Simulation summary

When P4Se4 (space group I-42m) is calculated with rev-vdW-DF2, the energy of formation is 0.01 eV/atom.
We ran r2SCAN, intrinsic part, bands filled at 300 K on hexagonal ZrPt3 and found that its spin Hall conductivity in r2SCAN is 52 ħ/e S/cm.
When AgTe4(110) surface (space group C2) is calculated with r2SCAN+rVV10, the surface energy is 0.30 J/m2.
We ran DD-RSH-CAM with spin-orbit coupling on ordered In0.5Al0.5P (space group I-42d) and found that its computed band gap is 2.43 eV. In experiments on In0.5Al0.5P (alloy, F-43m), the smallest direct gap is 2.61 eV (film, 6e+17 carriers per cm³, p-type cladding layer in laser structure, photoreflectance).
We ran Boltzmann equation in r2SCAN on Fe2Ga2AlN5 (space group I-4m2) (temperature: 300) (remark: without scattering by spins) and found that its mean lattice thermal conductivity in r2SCAN at 300 K is 88.0 W/(m K), its lattice thermal conductivity in its worst direction at 300 K by the Boltzmann equation in r2SCAN is 68.14 W/(m K) and its ratio of the best direction's lattice thermal conductivity to the worst's at 300 K by the Boltzmann equation in r2SCAN is 1.44.
We ran hybrid DFT (HSE06) on CsRbGeCl6 (space group F-43m) and found that its computed band gap is 3.37 eV.
When gamma'-MoC is calculated with r2SCAN+rVV10, the net moment is 0.00 μB/atom.
When KScGa2O2N2 (space group R-3m) (temperature: 300) is calculated with Boltzmann equation in PET-MAD, on a structure that the potential relaxed and DFT didn't, the mean lattice thermal conductivity at 300 K by the Boltzmann equation in a learned potential is 18.81 W/(m K), the lattice thermal conductivity in its best direction at 300 K by the Boltzmann equation in a learned potential is 24.89 W/(m K), the lattice thermal conductivity in its worst direction at 300 K by the Boltzmann equation in a learned potential is 6.64 W/(m K), the ratio of the best direction's lattice thermal conductivity to the worst's at 300 K by the Boltzmann equation in a learned potential is 3.75, the mean lattice thermal conductivity with one isotope of each element at 300 K by the Boltzmann equation in a learned potential is 19.26 W/(m K) and the mean width of the phonons, as a share of their frequency, at 300 K by the Boltzmann equation in a learned potential is 1.27 %.
When NaIn2S3(011) surface (space group Immm) is calculated with r2SCAN+rVV10, the surface energy is 0.44 J/m2.
We ran r2SCAN+rVV10 on KNa2CoV2O8 (space group P-3) and found that its volume is 12.1 Å³/atom.
We ran r2SCAN+rVV10 on Sc3S4 (space group I4/mmm) and found that its density is 3.20 g/cm³, its energy above competing phases is 45 meV/atom, its cohesive energy is 5.75 eV/atom and its states at Fermi level is 0.25 per eV per atom.
We ran DFT-PBEsol on corundum-type Ti2O3 (space group R-3c) and found that its bulk modulus is 232 GPa. Experimentally, it has a bulk modulus of 207.63 GPa (α-Al2O3 type, 296 K, adiabatic, Hill average of single-crystal constants, ultrasonic pulse).